We ran DFT-r2SCAN on a Zn atom (with a share of the trapped electrons; neighbours O at 1.97, 1.98 and 2.10 Å; nearest metal Ga at 2.34 Å; 3.58 Å from the defect) at interstitial H (charge -1; as a hydroxyl; nearest metals In at 2.5 Å, Ga at 2.6 Å, In at 2.8 Å, In at 2.8 Å and Zn at 2.9 Å) in a-InGaZnO₄ (low density, 5.53 g/cc) (remark: such values missed their lab check; a learned potential made the glass; it may ionize in a larger cell; metals trap two of the electrons, and in HSE06 such forms are almost never as stable as charge +1) and found that its ⁶⁷Zn quadrupole coupling C_Q (eQV_zz/h) is 20.1 MHz and its electric-field-gradient (EFG) asymmetry η is 0.62.